compound; space group; system; functional; result
PdNiSn₄; P4/mmm, no. 123; pressure: 6 GPa; r2SCAN meta-GGA; lowest optical phonon frequency at Γ (imaginary shown as negative) 84.75 1/cm
Ba₂RuH₆; Fm-3m, no. 225; -; DFT (PBEsol); lowest optical phonon frequency at Γ (imaginary shown as negative) 99.13 1/cm
MoSi2-type Au₂Al; -; under biaxial strain of +3% in the (110) plane, other dimensions fixed; HSE06 hybrid DFT; lowest optical phonon frequency at Γ (imaginary shown as negative) 57.97 1/cm
CBiO₃; R-3m, no. 166; -; HSE06+D3; lowest optical phonon frequency at Γ (imaginary shown as negative) 35.81 1/cm
TaNbBi₂; Pmm2, no. 25; under biaxial strain of +2% in the (010) plane; r2SCAN meta-GGA; lowest optical phonon frequency at Γ (imaginary shown as negative) 36.76 1/cm
Ni₂B; I4/mcm, no. 140; pressure: 3 GPa; DFT (PBEsol); lowest optical phonon frequency at Γ (imaginary shown as negative) 163.6 1/cm
Hf3S3SeTe2; P31m; +1.12% shear strain between [11-20] and [0001]; rVV10; lowest optical phonon frequency at Γ (imaginary shown as negative) 57.19 1/cm
SrCd₄Se₂S₃; Immm, no. 71; -; r2SCAN meta-GGA; lowest optical phonon frequency at Γ (imaginary shown as negative) -76.20 1/cm
Ga2AsSb; P3m1; at 6 GPa; GAM; lowest optical phonon frequency at Γ (imaginary shown as negative) 31.19 1/cm
In₄Bi; P-3m1, no. 164; -; MACE-MPA-0 (machine-learned potential); lowest optical phonon frequency at Γ (imaginary shown as negative) 12.61 1/cm
pseudowollastonite-type SrSiO₃; -; -; DFT (PBEsol); lowest optical phonon frequency at Γ (imaginary shown as negative) 85.62 1/cm
GeSiC; Imm2, no. 44; under uniaxial strain of +3% in the [100] direction, other dimensions fixed; GFN1-xTB (tight binding); lowest optical phonon frequency at Γ (imaginary shown as negative) 101.8 1/cm
Cd₃Cu₃S₂Se₄; P-3m1, no. 164; -; PET-OMat-S (machine-learned potential); lowest optical phonon frequency at Γ (imaginary shown as negative) -74.84 1/cm
MgNaAgSnS4; I-4; +2.4% uniaxial strain along [001], other dimensions held; r2SCAN meta-GGA; "lowest optical phonon frequency at Γ (imaginary shown as negative) 51.96 1/cm; average high-frequency dielectric constant 4.724; mean long-wavelength refractive index 2.174"
NbTiMn4; F-43m; -; PET-OMat-S (machine-learned potential); lowest optical phonon frequency at Γ (imaginary shown as negative) 139.9 1/cm
Cd2Hg2ZnSe5; Cm; +1.5% biaxial strain in the (001) plane, other dimensions held; r2SCAN meta-GGA; lowest optical phonon frequency at Γ (imaginary shown as negative) 22.27 1/cm
NbO; Pm-3m, no. 221; -; DFT (PBEsol); lowest optical phonon frequency at Γ (imaginary shown as negative) 165.5 1/cm
CaCu2Sn2; C2/m; -1.5% uniaxial strain along [001]; DFT (PBEsol); lowest optical phonon frequency at Γ (imaginary shown as negative) 95.71 1/cm
CsBaIrH₆; F-43m, no. 216; -; r2SCAN meta-GGA; "lowest optical phonon frequency at Γ (imaginary shown as negative) 71.20 1/cm; average high-frequency dielectric constant 3.369; mean long-wavelength refractive index 1.836; ne − no 0.000"
Li₂Ba₂SbBi; P-6m2, no. 187; -; DFT (PBEsol); lowest optical phonon frequency at Γ (imaginary shown as negative) 56.95 1/cm
MgSnTeO₆; P312, no. 149; -; MACE-MPA-0 (machine-learned potential); lowest optical phonon frequency at Γ (imaginary shown as negative) 116.9 1/cm
Nb₂Mn₃Si; R-3m, no. 166; -; r2SCAN meta-GGA; lowest optical phonon frequency at Γ (imaginary shown as negative) 151.1 1/cm
Li₂PbO₃; C2/c, no. 15; -; r2SCAN meta-GGA; "lowest optical phonon frequency at Γ (imaginary shown as negative) 59.23 1/cm; mean κ_lat (T = 300 K) 6.131 W/mK; isotropic average of the lattice thermal conductivity tensor at room temperature in the absence of isotopic disorder 6.151 W/mK"
PtGe; C2/m; at 2 GPa; r2SCAN meta-GGA; lowest optical phonon frequency at Γ (imaginary shown as negative) 50.89 1/cm